low-density non-crystalline InGaZnO4 (mass density 5.24 g/cm³), O atom (neighbours Ga at 1.81 Å (which has 3 O), Zn at 1.97 Å (4 O), Zn at 1.99 Å (4 O); 2.62 Å from the defect) at an O vacancy (charge +1; the missing O was bonded to 2 Ga and 1 Zn; nearest metals Ga at 1.8 Å, Ga at 1.8 Å, Zn at 2.2 Å, Ga at 3.2 Å and In at 3.4 Å) | LAK on r2SCAN geometries (remark: not checked against measurements; a learned potential made the glass; this form is never the stable one in HSE06) | ¹⁷O isotropic hyperfine coupling constant -60.6 MHz | ¹⁷O hyperfine principal value (smallest in magnitude) -47.7 MHz | ¹⁷O hyperfine coupling Ayy (intermediate-magnitude principal value) -48.0 MHz | principal value of A(¹⁷O) with the largest magnitude -86.2 MHz
amorphous In-Ga-Zn oxide (In:Ga:Zn = 1:2:1), O atom (neighbours Ga at 1.86 Å (which has 3 O), Ga at 1.95 Å (4 O), In at 2.16 Å (5 O); 1.93 Å from the defect) at an O vacancy holding one H (charge 0; as H on metal; the missing O was bonded to 1 In, 1 Ga and 1 Zn; nearest metals In at 2.0 Å, Zn at 2.1 Å, Ga at 2.5 Å, Ga at 3.2 Å and Zn at 3.5 Å) | HSE06 on r2SCAN geometries (remark: not checked against measurements; a learned potential made the glass; this form is never the stable one in HSE06) | ¹⁷O isotropic hyperfine coupling constant -26.3 MHz | ¹⁷O hyperfine principal value (smallest in magnitude) -12.3 MHz | ¹⁷O hyperfine coupling Ayy (intermediate-magnitude principal value) -12.9 MHz | principal value of A(¹⁷O) with the largest magnitude -53.5 MHz
amorphous InGaZnO_x (In/Ga/Zn molar ratio 1/1/2), O atom (neighbours Ga at 1.85 Å (which has 4 O), Zn at 2.05 Å (4 O), Zn at 2.07 Å (5 O), In at 2.23 Å (6 O); 2.41 Å from the defect) at interstitial H (charge 0; as H on metal; nearest metals Zn at 1.7 Å, Ga at 2.0 Å, Zn at 2.3 Å, Ga at 2.5 Å and Ga at 3.4 Å) | LAK on r2SCAN geometries (remark: a learned potential made the glass; the structure isn't a minimum in HSE06; this form is never the stable one in HSE06) | ¹⁷O isotropic hyperfine coupling constant -35.7 MHz | ¹⁷O hyperfine principal value (smallest in magnitude) -20.0 MHz | ¹⁷O hyperfine coupling Ayy (intermediate-magnitude principal value) -20.4 MHz | principal value of A(¹⁷O) with the largest magnitude -66.5 MHz